First-principles data

CsCl-type InRh, Ge-on-In substitution (GeIn), 1 out of 16
functional: PBEsol
D(E) averaged from about 0.4 eV below to about 0.4 eV above EF: 0.547 states/eV per atom

Ta2Hf2C3 (R3m)
functional: PBEsol
lowest zone-center optical phonon frequency (negative if imaginary): 69.31 cm-1

BeSiP2 (Pmn21)
functional: PBEsol
remark: doubtful: the gap is so narrow that the bands may be inverted
hole effective mass mh* harmonically averaged over directions: 0.469 m_e

Bi2Pd5Sr (001) surface (Immm), 17.2 Å thick
functional: HSE06
D(E) averaged from about 0.2 eV below to about 0.2 eV above EF: 0.398 states/eV per atom

SnAl5Ca2Sr3 (P-6m2), Cd-on-Ca substitution (CdCa), x_Cd = 25%
functional: revTPSS
D(E) averaged from about 0.4 eV below to about 0.4 eV above EF: 0.457 states/eV per atom

TaNb5W2 (I4/mmm)
functional: r2SCAN
length of lattice vector a: 4.603 Å
c: 13.14 Å
crystallographic density Dx: 12.08 g cm⁻³
average nearest-neighbour interatomic distance: 2.807 Å
closest atom–atom distance: 2.790 Å

Mg5Cd3S8 (P-4), Au substituting for Cd (site 1 of 2), 1 in 6
functional: r2SCAN
net spin magnetic moment per cell: 1 μ_B
largest single-site spin moment (m_max): 0.295 μ_B

Ti8GaC4 (I4/m)
functional: PBEsol+SOC
D(E) averaged from about 0.4 eV below to about 0.4 eV above EF: 0.616 states/eV per atom

lanthanum fluorosulfide (11-20) surface (P-6m2), 4.1 Å thick
functional: PBEsol
ionization energy: 6.7 eV

Zn6AgPt5 (010) surface (Cmmm), 6.0 Å thick
functional: HSE06
D(E) averaged from about 0.2 eV below to about 0.2 eV above EF: 0.234 states/eV per atom

ThNa2P2 (10-11) surface (P-3m1), 10.1 Å thick
functional: HSEsol
calculated Eg (direct): 1.816 eV

AuMgCa2 (P4/mmm)
functional: PET-OMAD-S (machine-learned potential)
Hill-averaged shear modulus GH: 17.48 GPa
E_VRH: 45.01 GPa
C11: 58.59 GPa
C12: 27.91 GPa
C13: 28.94 GPa
C33: 37.39 GPa